compound  symmetry  case  method  remark  result  experiment
substitutional sulfur on the tungsten sublattice of a suspended 2H-WS₂ monolayer at 2% compressive biaxial strain  -  -  r2SCAN+rVV10  such values missed their lab check  E(+/0) - E_VBM 0.06 eV; E_CBM - E(+/0) 2.05 eV; absolute (+1/0) transition level (vacuum level = 0) -5.81 eV; E(0/-) - E_VBM 1.38 eV; E_CBM - E(0/-) 0.72 eV; absolute (0/-1) transition level (vacuum level = 0) -4.48 eV  -
beta-Ga₂O₃  -  substitutional carbon on the oxygen site (C_O), 4i lattice site, nearest-neighbour shell of 3 Ga atoms, mean separation 1.87 Å  G0W0 from r2SCAN + r2SCAN relaxation energies  a charge may not be stable; the host's gap may be too narrow; not converged with the cell's size; not checked against measurements  E(3+/2+) - E_VBM 1.95 eV; E(2+/+) - E_VBM 2.40 eV; E(+/0) - E_VBM 2.03 eV  -
monoclinic ZrO2  P21/c  Os on Zr's site, in its lowest form at each charge  DFT (r2SCAN)  not checked against measurements  E(+/0) - E_VBM 2.20 eV; pressure coefficient of the energy separation from the VBM up to the (+1/0) level 5 meV/GPa; pressure coefficient of the (+1/0) transition level relative to the conduction band, as depth below the CBM -5 meV/GPa  -
InGaZnO4  P2/m  Pt on Ga's site, with its cations ordered, in its lowest form at each charge  DD-r2SCAN  not checked against measurements  E(0/-) - E_VBM 3.02 eV; pressure coefficient of the energy separation from the VBM up to the (0/-1) level 9 meV/GPa; pressure coefficient of the (0/-1) transition level relative to the conduction band, as depth below the CBM 14 meV/GPa  -
baddeleyite-type HfO₂  -  substitutional palladium on the hafnium site (Pd_Hf), most stable geometry for each charge state  hybrid DFT (HSE06)  not checked against measurements  E(-/2-) - E_VBM 2.45 eV; pressure coefficient of the energy separation from the VBM up to the (-1/-2) level 16 meV/GPa; pressure coefficient of the (-1/-2) transition level relative to the conduction band, as depth below the CBM -15 meV/GPa  -
4H-SiC  P6₃mc, No. 186  carbon self-interstitial (Cᵢ), most stable geometry for each charge state  DD-r2SCAN  the spin is unsure; not checked against measurements  E(+/0) - E_VBM 1.55 eV; pressure coefficient of the energy separation from the VBM up to the (+1/0) level 9 meV/GPa; pressure coefficient of the (+1/0) transition level relative to the conduction band, as depth below the CBM -6 meV/GPa  -
diamond cubic Si  Fd3̄m, No. 227  substitutional magnesium atom (Mg_Si), most stable geometry for each charge state  DFT (r2SCAN)  the spin is unsure  E(+/0) - E_VBM 0.05 eV; pressure coefficient of the energy separation from the VBM up to the (+1/0) level -5 meV/GPa; pressure coefficient of the (+1/0) transition level relative to the conduction band, as depth below the CBM -13 meV/GPa  Si (Fd-3m): defect level below the conduction band 0.11 eV (for Mg, donor)
β-Si₃N₄  P6₃/m, No. 176  substitutional selenium on the nitrogen site (Se_N), N site, CN = 3 (Si), d_avg = 1.73 Å, M = 0 μB (q = +1), 1 μB (q = 0), metastable at q = +1  DFT (r2SCAN)  one charge is never the lowest (negative U); this method missed its lab check  E(+/0) - E_VBM 3.21 eV; E_CBM - E(+/0) 1.78 eV  -
HfZrO₄  P1̄, No. 2  phosphorus in an interstitial position (Pᵢ), alloy with ordered site occupancies  hybrid DFT (HSE06)  a lower state may be missing; the host's gap may be too narrow; this method missed its lab check  E(3+/+) - E_VBM 3.61 eV; E_CBM - E(3+/+) 1.83 eV; E(+/-) - E_VBM 4.17 eV; E_CBM - E(+/-) 1.28 eV; E(-/3-) - E_VBM 4.49 eV; E_CBM - E(-/3-) 0.96 eV  -
corundum (Al₂O₃)  -  carbon–fluorine defect pair (C_Al–F_O), most stable geometry for each charge state  DD-r2SCAN  not checked against measurements  E(2+/+) - E_VBM 5.26 eV; pressure coefficient of the energy separation from the VBM up to the (+2/+1) level -18 meV/GPa; pressure coefficient of the (+2/+1) transition level relative to the conduction band, as depth below the CBM 69 meV/GPa  -
sinoite (Si₂ON₂)  -  substitutional vanadium on the silicon site  DD-RSH-CAM  less sure for a partly filled d or f shell; the carriers may be the host's own; a charge may not be stable; the host's gap may be too wide; this method missed its lab check  E(-/2-) - E_VBM 7.24 eV; E_CBM - E(-/2-) 0.86 eV  -
B1 MgO  -  substitutional selenium on the oxygen site (Se_O)  G0W0 from r2SCAN + r2SCAN relaxation energies  the host's gap may be too narrow; not converged with the cell's size; not checked against measurements  E(+/0) - E_VBM 1.48 eV  -
wurtzite GaN  P6₃mc, No. 186  gallium–nitrogen divacancy (V_Ga–V_N), most stable geometry for each charge state  hybrid DFT (HSE06)  its two charges lie on unlike sites or axes; not checked against measurements  E(-/2-) - E_VBM 1.83 eV; pressure coefficient of the energy separation from the VBM up to the (-1/-2) level -1 meV/GPa; pressure coefficient of the (-1/-2) transition level relative to the conduction band, as depth below the CBM 39 meV/GPa  -
alpha-quartz SiO2  P3221  C on O's site next to interstitial H, in its lowest form at each charge  DFT (r2SCAN)  not checked against measurements  E(0/-) - E_VBM 4.33 eV; pressure coefficient of the energy separation from the VBM up to the (0/-1) level 19 meV/GPa; pressure coefficient of the (0/-1) transition level relative to the conduction band, as depth below the CBM 74 meV/GPa  -
zinc-blende GeSi  -  substitutional aluminum on the germanium site (Al_Ge)  r2SCAN with HSE06 band edges + a hydrogenic model with r2SCAN's band mass  this method missed its lab check  E(0/-) - E_VBM 0.03 eV; E_CBM - E(0/-) 1.06 eV  -
2H-MoSe₂  P6₃/mmc, No. 194  substitutional zirconium on the molybdenum site (Zr_Mo)  G0W0 from r2SCAN + r2SCAN+rVV10 relaxation energies  less sure for a partly filled d or f shell; not converged with the cell's size; not checked against measurements  E(-/2-) - E_VBM 0.69 eV  -
zinc-blende BP  F4̄3m, No. 216  substitutional magnesium on the boron site (Mg_B)  DD-RSH-CAM  this method missed its lab check  E(+/0) - E_VBM 0.20 eV; E_CBM - E(+/0) 1.75 eV; E(0/-) - E_VBM 0.64 eV; E_CBM - E(0/-) 1.32 eV  -
N on O's site in amorphous In-Ga oxide (In:Ga = 1:2)  -  at an O site originally bonded to Ga at 1.78 Å, In at 2.05 Å, In at 2.12 Å  hybrid DFT (HSE06)  a learned potential made the glass; not checked against measurements, and a related check on crystals missed; one site in one model; includes a lasting rearrangement of the glass  E(+/-) - E_VBM 1.58 eV  -
zinc-blende InAs  F-43m  interstitial Mg  DD-RSH-CAM + a hydrogenic model with r2SCAN's band mass  a lower state may be missing; spin-orbit coupling matters here, and is left out; this method missed its lab check  E(2+/+) - E_VBM 0.52 eV; E_CBM - E(2+/+) 0.01 eV; E(+/0) - E_VBM 0.53 eV; E_CBM - E(+/0) 0.00 eV  -
Mg on W's site in free-standing monolayer 2H-WSe2  -  -  r2SCAN+rVV10  such values missed their lab check  E(-/2-) - E_VBM 1.86 eV; E_CBM - E(-/2-) -0.15 eV; absolute (-1/-2) transition level (vacuum level = 0) -3.49 eV  -
Na adatom on free-standing monolayer black phosphorus  -  -  rev-vdW-DF2  depends on the cell's size; such values missed their lab check  E(+/0) - E_VBM 0.33 eV; E_CBM - E(+/0) 0.45 eV; absolute (+1/0) transition level (vacuum level = 0) -4.83 eV  -
Pb2ZrTiO6  R3m  C on O's site, on the 9b site with 1 Zr + 1 Ti + 1 Pb neighbours at a mean 2.19 Å  hybrid DFT (HSE06)  an unsure finite-size correction; the host's gap is unsure  E(6+/4+) - E_VBM 2.32 eV; E_CBM - E(6+/4+) 1.61 eV  -
an adatom of O on free-standing monolayer BiOCl  -  -  r2SCAN+rVV10  the same atoms are lower as another defect; such values missed their lab check  E(0/-) - E_VBM 1.44 eV; E_CBM - E(0/-) 1.76 eV; absolute (0/-1) transition level (vacuum level = 0) -6.27 eV; E(-/2-) - E_VBM 2.03 eV; E_CBM - E(-/2-) 1.17 eV; absolute (-1/-2) transition level (vacuum level = 0) -5.68 eV  -
AlSb  F-43m  Te on Sb's site  DD-RSH-CAM  a charge may not be stable; spin-orbit coupling matters here, and is left out; this method missed its lab check  E(+/-) - E_VBM 1.68 eV; E_CBM - E(+/-) 0.11 eV  -